DFT results

wurtzite AlN [P63mc], B_{Al}–V_{Al} pair, charge -1, spin 1, about C1 symmetry, nucleus: Al with 4 N at 1.87 to 1.93 Å, 3.02 Å from the atom with the most spin; r2SCAN on HSE06 geometries; e²qQ/h of ²⁷Al 5.26 MHz; local spin population from Voronoi analysis -0.002 electrons
alpha-Al2O3 [R-3c], Ta on Al's site, charge -1, spin 3/2, about C3 symmetry, nucleus: Al with 6 O at 1.81 to 1.98 Å, 3.55 Å from the atom with the most spin, mean of 3 alike; HSE06; e²qQ/h of ²⁷Al -4.42 MHz; EFG asymmetry parameter η 0.57; local spin population from Voronoi analysis 0.005 electrons; spin-up minus spin-down s occupation in the atom's PAW sphere 0.002 electrons; local p-channel spin population (PAW-sphere projection) 0.002 electrons; d-projected spin magnetization within the atom's PAW sphere 0.001 electrons